quartz (SiO₂) in P3₂21 by PBE (remark: doubtful) → hole mass (harmonic mean over directions) 3.323 m_e
Mg₃H₄O₅ in P3̄m1, uniaxially strained by +2% along [11̄00] by r2SCAN+D3(BJ) → electron effective mass 0.45 m_e
VSnTe₄ in P3m1 by r2SCAN → magnetic moment 0.27 μB/atom
Cd₅PbS₅Se in P3m1, at a pressure of 0.5 GPa by PBE → hole mass (harmonic mean over directions) 0.412 m_e
CuPt-ordered GaAlAs₂, uniaxially strained by +1.2% along [0001] by PET-OMAD-S (machine-learned potential) → lowest optical phonon at the zone centre (negative if imaginary) 62.30 cm⁻¹
CdFeOS in R3m, -1.5% uniaxial strain along [0001], other dimensions held by PET-OMat-S (machine-learned potential) (remark: doubtful: it relaxed to a cell whose proportions differ from the given one's by over 8%) → energy relative to the unstrained cell 1.800 meV/atom, uniaxial stress, positive in tension -2.463 GPa
CdZn₂O₃ in P6₃mc, uniaxially strained by +0.8% along [0001] by r2SCAN (remark: without LO-TO splitting) → highest zone-center phonon 581 cm-1
K₄InTaCl₁₂ in R3̄m, (0001) biaxial strain, ε = -1.5% by PBEsol (remark: doubtful) → electron effective mass 1.61 m_e
YOI in P4/nmm, lattice fixed to that of BiOI by PBE+D3(BJ) → static dielectric constant 15.9
Li₂TaNbO₆ in R3̄, uniaxially strained by +2.4% along [11̄00] by r2SCAN (remark: doubtful) → electron effective mass 0.64 m_e
Zr₂Al₃C₄ in P6₃/mmc, ε = +2% along [112̄0], all other strain components zero by MACE-MPA-0 (machine-learned potential) → energy relative to the unstrained cell 5.758 meV/atom, uniaxial stress, positive in tension 7.355 GPa
Sn₃GeO₈ in C2/m, (010) biaxial strain, ε = +3% by PBEsol → longest distance from Sn to its first shell of neighbours 2.149 Å, strain normal to the (010) plane -1.819 %
W₉Zr in P6̄m2 by AM05 → formation energy 0.53 eV/atom
In2GaAlN4 in P3m1 by PBE → volume 13.6 Å³/atom
Cs₄SnPCl₃ in P6̄m2 by PBE → density 3.010 g/cm³, mean distance to the nearest neighbour 3.322 Å, lattice constant a 10.21 Å, lattice constant c 4.809 Å, mean distance from the Cl site to its 6 nearest neighbours 3.687 Å
MoCoSiGe in Pmm2, lattice fixed to that of MoRuSiGe by PBE → density of states within about 0.4 eV of the Fermi level 0.791 states/eV per atom, spin polarisation near the Fermi level -3.21 %, largest spin moment on one atom 0.383 μB
calcite-type FeBO₃, collinear AFM, moments changing sign from one (0001) plane to the next by r2SCAN → magnetic moment 0.00 μB/atom
AuSn₄ in Ccce, uniaxially strained by -1.2% along [001] by LDA (remark: doubtful) → energy relative to the unstrained cell 0.992 meV/atom
Al₂S₃ in R3̄c, (0001) biaxial strain, ε = +2% by HSE06@PBE → calculated smallest direct gap 3.680 eV [observed: unstrained Al2S3 (α, P61): band gap 4.1 eV (300 K)]
K₂HfMoO₆ in P4/mmm by PET-OMat-S (machine-learned potential) → bulk modulus 146 GPa
Fe₃PtNi₈ in Pmmm, (100) biaxial strain, ε = +3% by PBEsol (remark: doubtful) → energy relative to the unstrained cell 15.35 meV/atom
C16 Zr₂Ni, uniaxially strained by -3% along [100] by EAM (force field) → energy relative to the unstrained cell 2.248 meV/atom, uniaxial stress, positive in tension -1.448 GPa
Ca₂GaTaN₄ in P4mm by MACE-MPA-0+D3(BJ) (machine-learned potential) → elastic constant C11 107.5 GPa, elastic constant C12 151.3 GPa, elastic constant C13 72.60 GPa, elastic constant C33 210.5 GPa, elastic constant C44 38.12 GPa
NbWTe4 in P-6m2 by optB88-vdW → formation energy -0.18 eV/atom